Computed values

DFT (r2SCAN) gives substitutional Y on the W site in amorphous W₂N (site average) (remark: not checked against measurements; a learned potential made the glass; only 2 sites gave a value; sites were chosen for an easy hop of the host's atom) a binding energy to a neighbouring W vacancy (positive if they attract) of 0.94 eV.
DFT (r2SCAN) predicts that an O atom (bonded to 1 In and 2 Ga; 3.12 Å from the defect) at interstitial H (charge +1; as a hydroxyl; nearest metals Ga at 2.4 Å, Ga at 2.7 Å, Ga at 2.7 Å, Ga at 3.4 Å and In at 3.5 Å) in amorphous mixed oxide of indium, gallium and zinc in the atomic proportions 2:3:1 (remark: such values missed their lab check; a learned potential made the glass; the sign means little, as η is near 1) has a quadrupole coupling C_Q of ¹⁷O of 3.62 MHz and a field-gradient asymmetry η of 0.90.
r2SCAN + harmonic transition-state theory gives carbon interstitial migration in RuO₂ (P4₂/mnm) (CH₄/H₂ atmosphere with 1 bar of each gas, along the fastest direction [001], extrapolated from the dilute regime assuming no compound forms) (remark: not checked against measurements; run without spin, though r2SCAN would give the crystal moments; one hop wasn't confirmed by a DFT saddle, so a barrier may be higher) a log10 of the permeability in atoms/(m s) (100 °C) of -34.9, a log10 of the permeability in atoms/(m s) (400 °C) of -7.3 and a log10 of the permeability in atoms/(m s) (800 °C) of 5.7.
r2SCAN+rVV10//rev-vdW-DF2 gives the elementary step POF₃* + * → PF₃* + O* on Pt(111) (remark: the same calculation in rev-vdW-DF2 missed its lab check; the barrier may be too low, as DFT didn't follow the whole path) an activation barrier from the adsorbed reactant of 0.58 eV and an energy of the transition state relative to the gas-phase reactant of 0.12 eV.